Calculated properties

Calculations on Ti11Ba2O24 (P1) with r2SCAN yield an ε_elec from r2SCAN of 5.28.
Calculations on MgLiBN2 (I-4m2) with r2SCAN yield an ε_elec from r2SCAN of 2.99.
With r2SCAN, we obtain for In5CuSe4S4 (P-42m) an ε_elec from r2SCAN of 7.27.
With r2SCAN, we obtain for imiterite (Ag2HgS2) (P21/c) an ε_elec from r2SCAN of 9.25.
Calculations on HgAg2GeSe4 (I-4) with r2SCAN yield an ε_elec from r2SCAN of 10.94.
Calculations on lithium calcium germanate (I-42m) with r2SCAN yield an ε_elec from r2SCAN of 3.13.
Calculations on reidite-type hafnium orthosilicate with r2SCAN yield an ε_elec from r2SCAN of 4.02. In experiments on HfSiO4 (phase not stated), the electronic permittivity is 3.8.
Calculations on Al2InP3 (Cc) with r2SCAN yield an ε_elec from r2SCAN of 8.01.
Calculations on Mg2CdO3 (P-3m1) with r2SCAN yield an ε_elec from r2SCAN of 3.76.